Simulation summary

## rutile tin(IV) oxide, (110)-oriented surface, t_film = 10.1 Å
PBEsol results
mean nearest-neighbour (NN) spacing: 2.029 Å
film thickness t from the outermost nuclear positions: 9.403 Å
shortest nearest-neighbor distance: 1.995 Å